1. gas-phase reaction P(iBu)3 → PH(iBu)2 + Me2C=CH2: transition-state theory on PBE0-D3(BJ) (remark: not checked against measurements) log10 k∞ (s⁻¹) at 200 °C -18.8, log10 k∞ (s⁻¹) at 300 °C -13.1, log10 k∞ (s⁻¹) at 400 °C -9.1
2. gas-phase reaction InMe2(NHEt) → InMe2(NH2) + C2H4: transition-state theory on PBE0-D3(BJ) (remark: not checked against measurements) log10 k∞ (s⁻¹) at 200 °C -14.9, log10 k∞ (s⁻¹) at 300 °C -10.0, log10 k∞ (s⁻¹) at 400 °C -6.5
3. gas-phase reaction Bi(NEt2)3 → Bi(NHEt)(NEt2)2 + C2H4: transition-state theory on ωB97M-V//PBE0-D3(BJ) (remark: not checked against measurements) log10 k∞ (s⁻¹) at 200 °C -15.3, log10 k∞ (s⁻¹) at 300 °C -10.3, log10 k∞ (s⁻¹) at 400 °C -6.7
4. gas-phase reaction ZnMe(OEt) → ZnHMe + MeCHO: transition-state theory on ωB97M-V//PBE0-D3(BJ) (remark: not checked against measurements) log10 k∞ (s⁻¹) at 200 °C -2.9, log10 k∞ (s⁻¹) at 300 °C 0.0, log10 k∞ (s⁻¹) at 400 °C 2.0
5. gas-phase reaction Pb(NMe2)2 → PbH(NMe2) + MeN=CH2: transition-state theory on ωB97M-V//PBE0-D3(BJ) (remark: not checked against measurements) log10 k∞ (s⁻¹) at 200 °C -0.8, log10 k∞ (s⁻¹) at 300 °C 1.7, log10 k∞ (s⁻¹) at 400 °C 3.5
6. the gas-phase reaction In(nPr)Cl2 → InHCl2 + propene: transition-state theory on ωB97M-V//PBE0-D3(BJ) (remark: not checked against measurements) log10 k∞ (s⁻¹) at 200 °C -8.3, log10 k∞ (s⁻¹) at 300 °C -4.6, log10 k∞ (s⁻¹) at 400 °C -1.9
7. gas-phase reaction AlMe2(NHiPr) → AlHMe2 + HN=CMe2: transition-state theory on PBE0-D3(BJ) (remark: not checked against measurements; the saddle lies below the separated products) log10 k∞ (s⁻¹) at 200 °C -1.7, log10 k∞ (s⁻¹) at 300 °C 0.9, log10 k∞ (s⁻¹) at 400 °C 2.8
8. gas-phase reaction RuHBr2 → RuBr + HBr: transition-state theory on r²SCAN-D4//PBE0-D3(BJ) (remark: not checked against measurements; the saddle lies below the separated products; spin-orbit coupling is treated only roughly) log10 k∞ (s⁻¹) at 200 °C -11.2, log10 k∞ (s⁻¹) at 300 °C -6.4, log10 k∞ (s⁻¹) at 400 °C -3.0
9. gas-phase reaction P(NiPr2)3 → PH(NiPr2)2 + iPrN=CMe2: transition-state theory on PBE0-D3(BJ) (remark: not checked against measurements) log10 k∞ (s⁻¹) at 200 °C -20.9, log10 k∞ (s⁻¹) at 300 °C -14.8, log10 k∞ (s⁻¹) at 400 °C -10.5
10. the gas-phase reaction Ta(NEt)(OtBu)3 → Ta(NEt)(OH)(OtBu)2 + Me2C=CH2: transition-state theory on r²SCAN-D4//PBE0-D3(BJ) (remark: not checked against measurements) log10 k∞ (s⁻¹) at 200 °C -9.9, log10 k∞ (s⁻¹) at 300 °C -5.7, log10 k∞ (s⁻¹) at 400 °C -2.8
11. gas-phase reaction Ge(NEtMe)4 → GeH(NEtMe)3 + MeN=CHMe: transition-state theory on ωB97M(2)//PBE0-D3(BJ) (remark: not checked against measurements) log10 k∞ (s⁻¹) at 200 °C -19.1, log10 k∞ (s⁻¹) at 300 °C -13.3, log10 k∞ (s⁻¹) at 400 °C -9.3
12. the gas-phase reaction SnCl3(NEtMe) → SnHCl3 + MeN=CHMe: transition-state theory on PBE0-D3(BJ) (remark: not checked against measurements) log10 k∞ (s⁻¹) at 200 °C -10.5, log10 k∞ (s⁻¹) at 300 °C -6.4, log10 k∞ (s⁻¹) at 400 °C -3.4